First-principles data

Crystal; Symmetry; System; Theory; Remark; Result
HgZn3Se4; Pmn2_1, orthorhombic; Li-for-Zn substitution, Wyckoff site 4b, x = 0.25, y = 0.34, z = 0.49; hybrid DFT (HSE06); -; "(0/-1) charge transition level above the VBM 0.06 eV; (0/-1) charge transition level below the CBM 1.63 eV"
(100) ZrVSi surface; P4/nmm, tetragonal; top layer ZrVSi, then ZrVSi; DFT (r2SCAN); -; E_vac − E_F 3.8 eV
MgMo3S4; P-1, triclinic; Mo vacancy, crystallographic site 2i, (x, y, z) = (0.46, 0.1, 0.77); hybrid DFT (HSE06); further charges may be stable; "(0/-1) charge transition level above the VBM 0.63 eV; (0/-1) charge transition level below the CBM 1.26 eV; (-1/-2) charge transition level above the VBM 1.37 eV; (-1/-2) charge transition level below the CBM 0.52 eV"
(010) LiGaSiO4 surface; Pna2_1, orthorhombic; top layer Li (out of LiGa), then O, SiO2, O, Ga (out of LiGa) and LiGa; DFT (r2SCAN); -; specific surface energy 1.1 J/m2
(101) CaNiGe surface; P4/nmm, tetragonal; top layer Ge, then Ni; DFT (r2SCAN); -; tensile surface stress τ averaged over in-plane directions 0.2 N/m
hafnium oxide; -; migration of the B interstitial, monoclinic, q=+3; RPA+ on HSE06's orbitals; this method missed its lab check; migration barrier along [0 0 1] 0.56 eV
(010) Sc3Co2Ge3 surface; Cmcm, orthorhombic; top layer 2 Sc, then 2 Ge; DFT (r2SCAN); -; local magnetic moment of the topmost Co atoms 1.19 μ_B
barium trimolybdate; P2_1/c, monoclinic; Mn-for-Mo substitution, atomic position 4e: 0.35, 0.63, 0.41; hybrid DFT (HSE06); -; "(+1/0) charge transition level above the VBM 1.25 eV; (+1/0) charge transition level below the CBM 2.51 eV; (0/-1) charge transition level above the VBM 2.23 eV; (0/-1) charge transition level below the CBM 1.54 eV; (-1/-2) charge transition level above the VBM 2.54 eV; (-1/-2) charge transition level below the CBM 1.22 eV"
(110) Sc3AlO surface; Pm-3m, cubic; top layer a half-occupied layer of Sc, then ScAlO; DFT (r2SCAN); -; specific surface energy 1.6 J/m2
rhombohedral perovskite lanthanum aluminate; -; Hf–Hf complex (Hf(Al)–Hf(Al)); hybrid DFT (HSE06); -; binding energy ((Hf(Al)–Hf(Al)) (q = +2) from Hf(Al) (q = +1) + Hf(Al) (q = +1), isolated defects minus complex) -0.24 eV
Li2MgSi; P-43m; Fe on Mg's site, site 3c at 0 0.5 0.5; r²SCAN with HSE06 band edges; -; "no-phonon line energy for electron trapping by the defect in charge state +1 0.31 eV; relaxation energy for electron capture in charge state +1 0.12 eV; PL peak position for radiative electron capture by the +1 charge state 0.19 eV; spectral width of the emission at room temperature (e⁻ capture, initial q = +1) 0.19 eV"
Mn3GeS7; P1, triclinic; -; r²SCAN+rVV10; -; "energy per unit area required to peel a layer from the bulk 16.2 meV/Å²; energy per atom required to isolate a layer from the bulk 59 meV/atom; electrostatic potential step across the monolayer 0.09 eV; monolayer thickness excluding van der Waals radii 2.93 angstrom"
baddeleyite (zirconia); -; F–Ge complex (F(i)–Ge(Zr)); hybrid DFT (HSE06); "Ge_Zr–F_i can rearrange into a lower defect; the host may rearrange around F_i(0); F_i can rearrange into a lower defect"; binding energy ((Ge(Zr)–F(i)) (q = 0) from Ge(Zr) (q = 0) + F(i) (q = 0), isolated defects minus complex) 0.58 eV
(0001) PdPt3Se8 surface; R-3m, rhombohedral; top layer 4 Se, then PdPt3; r²SCAN+rVV10; -; specific surface energy 0.2 J/m2
ZB gallium arsenide; -; Ru interstitial, optimal growth conditions for forming the defect; r²SCAN with HSE06 band edges; -; formation energy with the Fermi level at midgap 3.52 eV
B1 magnesium oxide; -; vacancy–Ti complex (V(Mg)–Ti(Mg)); PBE0; -; "binding energy ((Ti(Mg)–V(Mg)) (q = +2) from Ti(Mg) (q = +2) + V(Mg) (q = 0), isolated defects minus complex) 0.64 eV; binding energy ((Ti(Mg)–V(Mg)) (q = +1) from Ti(Mg) (q = +2) + V(Mg) (q = -1), isolated defects minus complex) 1.33 eV; binding energy ((Ti(Mg)–V(Mg)) (q = 0) from Ti(Mg) (q = +2) + V(Mg) (q = -2), isolated defects minus complex) 1.97 eV; binding energy ((Ti(Mg)–V(Mg)) (q = -1) from Ti(Mg) (q = +1) + V(Mg) (q = -2), isolated defects minus complex) 1.06 eV; binding energy ((Ti(Mg)–V(Mg)) (q = -2) from Ti(Mg) (q = 0) + V(Mg) (q = -2), isolated defects minus complex) 0.17 eV"
Sr4PtZr3O12; P-1; -; DFT (r2SCAN); -; E_form -3.1 eV per atom
4H-ZnS; P63mc; P on S's site, site 2a at 0 0 0.19; r²SCAN with HSE06 band edges; -; "no. of unpaired e⁻ (charge +2) 1; no. of unpaired e⁻ (charge +1) 0.00; no. of unpaired e⁻ (charge 0) 1; no. of unpaired e⁻ (charge -1) 0.00"
yttrium scandate; Pnma, orthorhombic; F-for-O substitution, 4c site (0.44, 0.25, 0.63); r²SCAN with HSE06 band edges; further charges may be stable; "no. of unpaired e⁻ (charge +1) 0.00; no. of unpaired e⁻ (charge 0) 1"
(010) La4PdO7 surface; C2/m, monoclinic; top layer La4PdO7, then La4PdO7, from the bulk band edges; hybrid DFT (HSE06); -; ionization energy 4.8 eV
TiGe2O6; C2/c, monoclinic; Nb-for-Ti substitution; r²SCAN with HSE06 band edges; -; "no. of unpaired e⁻ (charge +1) 0.00; no. of unpaired e⁻ (charge 0) 1"
Sr3AlN3; P21/c; (100) surface, ending in 2 Sr over N; DFT (r2SCAN); The ionisation energy lies outside the usual range, so it may be wrong; "bulk CBM minus lowest unoccupied surface-state energy 1.99 eV; tensile surface stress τ averaged over in-plane directions 0.9 N/m"
(100) La4Pt2Bi surface; Cmcm, orthorhombic; top layer La4Pt2Bi, then La4Pt2Bi; DFT (r2SCAN); -; tensile surface stress τ averaged over in-plane directions 0.8 N/m
CdZn4Te4Se; Imm2, orthorhombic; self-trapped electron; r²SCAN+rVV10; no self-trapped carrier was found; polaron self-trapping energy 0.00 eV
yttrium carbonate; I2_13, cubic; Cu interstitial, optimal growth conditions for forming the defect; r²SCAN with HSE06 band edges; further charges may be stable; formation energy with the Fermi level at midgap 1.86 eV
wurtzite aluminum nitride; P6_3mc, hexagonal; Y–Li complex (Y(Al)–Li(Al)); hybrid DFT (HSE06); -; "binding energy (E_F at midgap, isolated defects minus complex) 0.18 eV; binding energy (E_F at the CBM, isolated defects minus complex) 0.18 eV; binding energy (neutral pair from neutral constituents, isolated defects minus complex) 0.32 eV"
Zr3Cu4Si2; P-62m; (0001) surface, ending in Zr3Cu over Cu3Si2; DFT (r2SCAN); -; E_vac − E_F 4.2 eV
(100) Heusler MgNi2In surface; -; top layer MgIn, then 2 Ni; DFT (r2SCAN); -; E_vac − E_F 3.5 eV
Y6MoO12; R-3; (0001) surface, ending in 3 O over 3 O and 3 Y, from the bulk band edges; hybrid DFT (HSE06); -; ionization energy 7.0 eV
(01-12) eitelite Na2Mg(CO3)2 surface; -; top layer O, then Na, from the bulk band edges; hybrid DFT (HSE06); -; E_vac − E_CBM 0.6 eV
α-silicon nitride; -; Cr interstitial; r²SCAN with HSE06 band edges; further charges may be stable; "no-phonon line energy for electron trapping by the defect in charge state +2 4.08 eV; relaxation energy for electron capture in charge state +2 1.03 eV; mean phonon energy E_ph for capture of an electron by the +2 charge state 64 meV; lower bound on the Huang–Rhys factor S for electron capture in charge state +2 16.1; classical energy barrier to non-radiative electron capture by the defect in charge state +2 2.25 eV; PL peak position for radiative electron capture by the +2 charge state 3.04 eV"
(011) LiB6C surface; Amm2, orthorhombic; top layer 2 C, then Li, from the bulk band edges; DFT (r2SCAN); -; ionization energy 5.4 eV